According to HSE06 hybrid DFT, O30PdZn28 (space group No. 8) has a calculated E_g of 2.12 eV.

According to GW (G0W0 from r2SCAN), AlAs3In2 (space group No. 36) (start: r²SCAN) has a calculated E_g of 1.39 eV.

At the HSE06 hybrid DFT level, Cs16O29W7 (space group No. 1) shows a calculated E_g of 3.18 eV.

At the HSE06 hybrid DFT level, Ge3N4 (space group P31c) shows a calculated E_g of 3.83 eV.

According to r2SCAN meta-GGA, Si2Ti3 (space group No. 127) has a calculated E_g of 0.00 eV.

At the r2SCANh level, AlGa15HfO40Sn7 (space group No. 1) shows a calculated E_g of 3.94 eV.

According to HSE06 hybrid DFT, Ca2GdTaO6 (space group P21/c) has a calculated E_g of 5.44 eV.

According to HSE06 hybrid DFT, KLaO4Si (space group No. 62) has a calculated E_g of 5.45 eV.

According to HSE06 hybrid DFT, B12BeH10 (space group No. 15) has a calculated E_g of 5.49 eV.

At the HSE06 hybrid DFT level, BeI32In8Sr3 (space group No. 1) shows a calculated E_g of 2.45 eV.

According to HSE06 hybrid DFT, F6Mg2Pd (space group No. 136) has a calculated E_g of 4.25 eV.

At the r2SCAN meta-GGA level, Mg4NbRh4Zn (space group Cmmm) shows a calculated E_g of 0.00 eV.